* Sr3SeO6 (R-3, #148): r2SCAN (remark: without LO-TO splitting) highest phonon wavenumber at q = 0 (without LO–TO splitting) 724 cm⁻¹
* Na2HfTeO6 (R-3, #148): HSE06 (remark: without LO-TO splitting) highest phonon wavenumber at q = 0 (without LO–TO splitting) 885 cm⁻¹
* ZrPd2Cu (I4/mmm, #139): PBEsol (remark: without LO-TO splitting) highest phonon wavenumber at q = 0 (without LO–TO splitting) 202 cm⁻¹
* BaZn2Si (R-3m, #166): MACE-MPA-0 (machine-learned potential) (remark: without LO-TO splitting) highest phonon wavenumber at q = 0 (without LO–TO splitting) 225 cm⁻¹
* Sb3InSe2S2Te2 (Cm, #8): PET-OMat-S+D3(BJ) (machine-learned potential) (remark: without LO-TO splitting) highest phonon wavenumber at q = 0 (without LO–TO splitting) 242 cm⁻¹
* Sr2AlO4 (I4/mmm): PBEsol (remark: without LO-TO splitting) highest phonon wavenumber at q = 0 (without LO–TO splitting) 649 cm⁻¹
* ZnSnSb2 (I-42d, #122), (110) in-plane biaxial strain of +1.5%: PBEsol+D3 (remark: without LO-TO splitting) highest phonon wavenumber at q = 0 (without LO–TO splitting) 218 cm⁻¹
* TaF4 (I4/mmm, #139), (001) in-plane biaxial strain of -1%: HSE06+D3(BJ) (remark: without LO-TO splitting) highest phonon wavenumber at q = 0 (without LO–TO splitting) 667 cm⁻¹
* TiVSi2 (Pmc21, #26): PET-OMat-S (machine-learned potential) (remark: without LO-TO splitting) highest phonon wavenumber at q = 0 (without LO–TO splitting) 471 cm⁻¹
* ZrNb3S8 (P-3m1): r2SCAN+D3(BJ) (remark: without LO-TO splitting) highest phonon wavenumber at q = 0 (without LO–TO splitting) 388 cm⁻¹
* BaIn2 (Imma, #74), under biaxial strain of +1.5% in the (001) plane, other dimensions fixed: HSE06 (remark: without LO-TO splitting) highest phonon wavenumber at q = 0 (without LO–TO splitting) 134 cm⁻¹
* WPtHg (P4/nmm, #129), lattice fixed to that of WPtAg: PBEsol (remark: without LO-TO splitting) highest phonon wavenumber at q = 0 (without LO–TO splitting) 229 cm⁻¹